DFT results

| Formula | Theory | Remark | 0 K thermochemical limit for the reaction [eV] |
|---|---|---|---|
| electron-impact dissociative attachment of GeClI2 gas forming GeI2 and Cl⁻ | ωB97M-V//ωB97X-D3(BJ) | not checked against measurements | -1.38 |
| the gas-phase dissociative electron attachment e⁻ + SiHBrI2 → SiHI2⁻ + Br | CCSD(T)//ωB97X-D3(BJ) | not checked against measurements | 0.91 |